DFT results

ilmenite cadmium titanate (R-3) by PBEsol -> crystallographic density Dx 5.874 g/cc, avg. NN distance rNN 1.950 Å, a-axis lattice constant 5.242 Å, lattice parameter c 14.85 Å, mean distance d_avg of the 4 nearest atoms from the Cd site 2.267 Å; vs experimental value: density 5.8 g/cm³ (ilmenite), a = 5.248, c = 14.906 Å (ilmenite, low-temperature form)
cubic Fr₂AgBr₆ (Fm-3m) by r2SCAN -> crystallographic density Dx 5.426 g/cc, avg. NN distance rNN 2.880 Å, a-axis lattice constant 10.81 Å, average distance from the Br site to its first coordination shell 2.610 Å
tetragonal InMnGe (P4/nmm) by PBEsol -> crystallographic density Dx 7.963 g/cc, avg. NN distance rNN 2.581 Å, a-axis lattice constant 4.047 Å, lattice parameter c 6.170 Å, mean distance d_avg of the 9 nearest atoms from the In site 2.842 Å
hexagonal SnClI₃ (P6₃mc) by HSE06+D3 -> crystallographic density Dx 3.574 g/cc, avg. NN distance rNN 2.524 Å, a-axis lattice constant 8.983 Å, lattice parameter c 7.112 Å, average distance from the Sn site to its first coordination shell 2.317 Å
trigonal Ba₂Li₆In (P-3m1) by r2SCAN -> crystallographic density Dx 2.740 g/cc, avg. NN distance rNN 3.126 Å, a-axis lattice constant 6.446 Å, lattice parameter c 7.261 Å, mean distance d_avg of the 5 nearest atoms from the Li site 3.066 Å
tetragonal WIr₂Co (I4/mmm) by r2SCAN -> crystallographic density Dx 18.84 g/cc, avg. NN distance rNN 2.681 Å, a-axis lattice constant 3.845 Å, lattice parameter c 7.476 Å, minimum distance from W to any other atom 2.681 Å
cubic Cr₁₃Sn₃ (Pm-3m) by PBEsol (remark: doubtful) -> crystallographic density Dx 8.135 g/cc, avg. NN distance rNN 2.496 Å, a-axis lattice constant 5.950 Å, average distance from the Cr site to its first coordination shell 2.707 Å
monoclinic Hg₃Zn₂CdS₃Se₃ (Cm) by HSE06 -> crystallographic density Dx 6.402 g/cc, avg. NN distance rNN 2.480 Å, a-axis lattice constant 15.45 Å, lattice constant b 4.138 Å, lattice parameter c 9.908 Å, angle between the a and c axes of the conventional cell 105.3 °
KCu4Bi3 (P4/mmm) by r2SCAN -> crystallographic density Dx 8.348 g/cc, avg. NN distance rNN 2.799 Å, a-axis lattice constant 3.703 Å, lattice parameter c 13.35 Å, mean distance d_avg of the 9 nearest atoms from the Cu site 2.799 Å
orthorhombic YAgAl (Pnma) by r2SCAN -> crystallographic density Dx 5.779 g/cc, avg. NN distance rNN 2.797 Å, a-axis lattice constant 7.227 Å, lattice constant b 4.558 Å, lattice parameter c 7.809 Å, minimum distance from Ag to any other atom 2.639 Å
Ag2SnSiTe4 (Ama2) by PBEsol -> crystallographic density Dx 5.629 g/cc, avg. NN distance rNN 2.630 Å, a-axis lattice constant 8.528 Å, lattice constant b 8.213 Å, lattice parameter c 14.71 Å
orthorhombic Ba₂SrCaS₄ (Imma) by HSE06 -> crystallographic density Dx 3.801 g/cc, avg. NN distance rNN 3.020 Å, a-axis lattice constant 8.685 Å, lattice constant b 8.691 Å, lattice parameter c 12.28 Å
rhombohedral TiNb₃Co₇Pt (R3m) by PBEsol -> crystallographic density Dx 10.25 g/cc, avg. NN distance rNN 2.445 Å, a-axis lattice constant 4.705 Å, lattice parameter c 23.68 Å, mean distance d_avg of the 6 nearest atoms from the Pt site 2.471 Å
cubic Ba₂CdUO₆ (Fm-3m) by PBEsol -> crystallographic density Dx 7.535 g/cc, avg. NN distance rNN 2.276 Å, a-axis lattice constant 8.598 Å, mean distance d_avg of the 6 nearest atoms from the Cd site 2.236 Å
hexagonal Re₂Se₃Te (P-6m2) by rev-vdW-DF2 -> crystallographic density Dx 9.411 g/cc, avg. NN distance rNN 2.576 Å, a-axis lattice constant 3.414 Å, lattice parameter c 25.77 Å, mean distance d_avg of the 6 nearest atoms from the Re site 2.576 Å
monoclinic LuAgTeSe (P2/m) by r2SCAN -> crystallographic density Dx 7.807 g/cc, avg. NN distance rNN 2.822 Å, a-axis lattice constant 6.926 Å, lattice constant b 4.197 Å, lattice parameter c 7.171 Å, angle between the a and c axes of the conventional cell 92.78 °
rhombohedral ScIn₂Al₂N₅ (R3m), 10% unlike-species pairs, R3m ordering by r2SCAN -> crystallographic density Dx 4.984 g/cc, avg. NN distance rNN 1.996 Å, a-axis lattice constant 3.335 Å, lattice parameter c 82.74 Å
orthorhombic MgZnSeTe (Pmm2) by PBEsol -> crystallographic density Dx 4.504 g/cc, avg. NN distance rNN 2.548 Å, a-axis lattice constant 4.215 Å, lattice constant b 4.282 Å, lattice parameter c 6.051 Å, mean distance d_avg of the 4 nearest atoms from the Zn site 2.557 Å
orthorhombic Nb₂MoWS₈ (Pmm2) by r2SCAN+D3(BJ) -> crystallographic density Dx 5.341 g/cc, avg. NN distance rNN 2.418 Å, a-axis lattice constant 3.258 Å, lattice constant b 12.19 Å, lattice parameter c 5.655 Å, mean distance d_avg of the 6 nearest atoms from the Nb site 2.453 Å
Al4S3Se2Te (Cm) by rev-vdW-DF2 -> crystallographic density Dx 3.819 g/cc, avg. NN distance rNN 2.416 Å, a-axis lattice constant 6.412 Å, lattice constant b 3.600 Å, lattice parameter c 18.45 Å, angle between the a and c axes of the conventional cell 90.44 °
rhombohedral K₄MgAsP (R3m) by r2SCAN -> crystallographic density Dx 1.802 g/cc, avg. NN distance rNN 2.941 Å, a-axis lattice constant 5.780 Å, lattice parameter c 27.38 Å, mean distance d_avg of the 2 nearest atoms from the Mg site 2.416 Å
monoclinic Li₈Cu (C2/m) by PBEsol -> crystallographic density Dx 1.245 g/cc, avg. NN distance rNN 2.718 Å, a-axis lattice constant 9.990 Å, lattice constant b 2.838 Å, lattice parameter c 12.20 Å, angle between the a and c axes of the conventional cell 113.3 °
cubic Ba₂CoSeO₆ (Fm-3m) by r2SCAN -> crystallographic density Dx 6.677 g/cc, avg. NN distance rNN 2.065 Å, a-axis lattice constant 7.968 Å, mean distance d_avg of the 6 nearest atoms from the Co site 2.148 Å
Ti2V2C3N (R-3m) by r2SCAN -> crystallographic density Dx 5.509 g/cc, avg. NN distance rNN 2.099 Å, a-axis lattice constant 2.980 Å, lattice parameter c 29.12 Å, mean distance d_avg of the 6 nearest atoms from the V site 2.088 Å